Calculated properties

| crystal | case | method | remark | log₁₀ of the uptake-rate ratio of oxidized W to SiO₂ at 150 °C |
|---|---|---|---|---|
| amorphous WO3 with 4.1 OH per nm² (a model of tungsten's native oxide) versus amorphous SiO2 with 4.1 OH per nm² | initial uptake of tricarbonyl(trimethylenemethane)ruthenium with no inhibitor, precursor at 10 Pa | transition-state theory on r2SCAN+rVV10 (no better than guessing on published processes) | this method missed its lab check on sticking probabilities; first steps on ideal surfaces, not a film's selectivity; one patch of a glass that a learned potential made; the reference surface relaxed to a lower form; the slab has a lower form; this approach missed its lab check on selectivity | 0.4 |